Computed values

Crystal; Symmetry; System; Method; Remark; Defect formation energy [eV]
Ti4CN3; Cmmm; neutral Ti vacancy (next to 2 C and 4 N), 32-atom cell, from the pure elements; PET-OMAD-S (machine-learned potential); -; 5.2
HfGeO4; I41/a; neutral Hf-on-Ge antisite, 24-atom cell, from the pure elements; RPBE; doubtful: it includes the strain energy of another functional's geometry; -5.3